Calculated properties

Crystal & Symmetry & Functional & Result \\
\hline
trigonal ScNiPtGa & P$\bar{3}$m1 & DFT (r2SCAN) & nearest neighbours (Ni–Ga) 2.48 Å; nearest neighbours (Pt–Ga) 2.56 Å; nearest neighbours (Sc–Ni) 2.60 Å \\
orthorhombic YSb$_3$O$_9$ & Cmcm & DFT (r2SCAN) & bulk over shear modulus 2.75; longitudinal sound speed 6.12 km/s; transverse sound speed 3.03 km/s; mean sound speed 3.40 km/s; Debye temperature 434 K; minimum lattice thermal conductivity 1.2 W/(m K) \\
Na2CdSnBr6 & R3 & r2SCAN+rVV10 & mean electron effective mass 0.74 electron masses \\
monoclinic Rb$_2$Mg$_2$SeS$_2$ & C2/m & r2SCAN+rVV10 & formation energy -1.5 eV per atom \\
tetragonal NbRuRhGe & I$\bar{4}$m2 & DFT (r2SCAN) & mean interband ε2 from 800 to 2500 nm 33 \\
orthorhombic Au$_4$Ga & Cmmm & DFT (r2SCAN) & resistivity times mean free path along worst axis 11.3 ×10⁻¹⁶ Ω m² \\
BaAgRhF6 & P312 & DFT (r2SCAN) & mean Bader basin volume (Ag) 20.7 Å³; mean Bader basin volume (Ba) 27.0 Å³; mean Bader basin volume (Rh) 12.0 Å³; mean Bader basin volume (F) 15.8 Å³ \\
hexagonal Zr$_6$NiGa$_2$ & P$\bar{6}$2m & DFT (r2SCAN) & mean Bader basin volume (Zr) 18.3 Å³; mean Bader basin volume (Ni) 21.0 Å³; mean Bader basin volume (Ga) 24.4 Å³ \\